DFT results

r2SCAN gives Mo<sub>2</sub>ReIr<sub>2</sub>B<sub>3</sub> (molybdenum rhenium iridium boride) (P3m1, trigonal) a magnetization M of 0.00 μ_B/atom.

r2SCAN+U predicts that Zn<sub>2</sub>FeAl<sub>3</sub>O<sub>8</sub> (zinc iron aluminum oxide) (R-3m, rhombohedral) has a magnetization M of 0.00 μ_B/atom.

r2SCAN+rVV10 gives LiBiO<sub>4</sub>H<sub>2</sub> (C2/c, monoclinic) a magnetization M of 0.00 μ_B/atom.

r2SCAN+rVV10 gives Al<sub>4</sub>KO<sub>2</sub>N<sub>3</sub> (P-4m2, tetragonal) a magnetization M of 0.00 μ_B/atom.

r2SCAN predicts that TaWB2 (Pmc21) has a magnetization M of 0.00 μ_B/atom.

PBEsol gives Hf2NbMo2C4H (C2/m) a magnetization M of 0.00 μ_B/atom.

r2SCAN gives Nb3Sn (P4/mmm) a magnetization M of 0.00 μ_B/atom.

r2SCAN predicts that LaSr<sub>3</sub>As<sub>2</sub>Te (C2, monoclinic) has a magnetization M of 0.00 μ_B/atom.

r2SCAN predicts that CaY2C6 (I4/mmm) has a magnetization M of 0.00 μ_B/atom.

r2SCAN predicts that Mg<sub>3</sub>W<sub>2</sub>N<sub>6</sub> (magnesium tungsten nitride) (C2/m, monoclinic) has a magnetization M of 0.00 μ_B/atom.

r2SCAN+rVV10 gives stibioclaudetite (SbAsO<sub>3</sub>) a magnetization M of 0.00 μ_B/atom.

r2SCAN+D4 gives Ge4SiS6 (Cc) a magnetization M of 0.00 μ_B/atom.

HSE06+D3 predicts that Ru<sub>5</sub>Os<sub>3</sub>PdPt intermetallic (Pm, monoclinic) has a magnetization M of 0.06 μ_B/atom.

r2SCAN gives Ag<sub>6</sub>TeO<sub>8</sub> (R-3, rhombohedral) a magnetization M of 0.00 μ_B/atom.

HSE06 predicts that ZnLi<sub>2</sub>GeS<sub>4</sub> (Pc, monoclinic) has a magnetization M of 0.00 μ_B/atom.

r2SCAN+rVV10 predicts that Na<sub>3</sub>W<sub>10</sub>Si<sub>16</sub> (sodium tungsten silicide) (I4/mmm, tetragonal) (remark: the magnetic order is undecided) has a magnetization M of 0.04 μ_B/atom.